Calculated properties

PBEsol+D3(BJ) predicts that MgZnSe2 (P3m1) (+0.8% biaxial strain in the (0001) plane) has an energy relative to the unstrained cell of 0.884 meV/atom and a mean in-plane stress, positive in tension of 0.721 GPa.

PBE0@PBE predicts that a nanosheet of WSSe (-1.5% in-plane biaxial strain) (remark: doubtful) has an ionization potential of 5.57 eV.